At the PBEsol level, Co₃Fe (Pm3̄m, no. 221) shows a near-Fermi-level density of states (DOS, window half-width ≈ 0.2 eV) of 1.115 states/eV per atom, an average electron speed at the Fermi level of 3.157 10⁵ m/s, a spin polarisation near the Fermi level of -53.64 %, a Hill shear modulus of 97.42 GPa, a Hill-averaged Young's modulus of 255.7 GPa and a stiffness matrix element C11 of 296.3 GPa.

At the PBEsol level, L21 Rh₂CuSn (+3.6% biaxial strain in the (001) plane, other dimensions held) shows a near-Fermi-level density of states (DOS, window half-width ≈ 0.2 eV) of 0.415 states/eV per atom, an average electron speed at the Fermi level of 4.924 10⁵ m/s, a strain energy of 44.70 meV per atom and a half-trace of the in-plane stress tensor (compression negative) of 12.74 GPa.

According to RPBE, Co₃Cu₃Sn₂ (Amm2, no. 38) (-4.5% biaxial strain in the (001) plane) has a near-Fermi-level density of states (DOS, window half-width ≈ 0.2 eV) of 0.964 states/eV per atom, a spin polarisation near the Fermi level of -50.58 % and a largest on-site spin moment of 1.018 μB.

According to r2SCAN, Sr₂CrGeO₆ (Fm3̄m, no. 225) has a near-Fermi-level density of states (DOS, window half-width ≈ 0.2 eV) of 0.365 states/eV per atom, a spin polarisation near the Fermi level of 100 % and a largest on-site spin moment of 2.121 μB.

At the PBEsol level, In₂MnFeO₆ (P6̄m2, no. 187) (+3.38% shear strain between [0001] and [1-100]) (remark: doubtful) shows a near-Fermi-level density of states (DOS, window half-width ≈ 0.2 eV) of 0.138 states/eV per atom and a spin polarisation near the Fermi level of -19.19 %.

According to LDA, hexagonal nickel(II) telluride (-0.5% biaxial strain in the (0001) plane) has a near-Fermi-level density of states (DOS, window half-width ≈ 0.2 eV) of 0.601 states/eV per atom, a strain energy of 0.508 meV per atom and a half-trace of the in-plane stress tensor (compression negative) of -0.983 GPa.

At the PBEsol level, TiMo2Al (Fm-3m) shows a near-Fermi-level density of states (DOS, window half-width ≈ 0.2 eV) of 1.498 states/eV per atom and an average electron speed at the Fermi level of 2.999 10⁵ m/s.

According to WC, PtCoPd6 (R-3m) has a near-Fermi-level density of states (DOS, window half-width ≈ 0.2 eV) of 1.398 states/eV per atom, a spin polarisation near the Fermi level of -30.42 % and a largest on-site spin moment of 2.160 μB.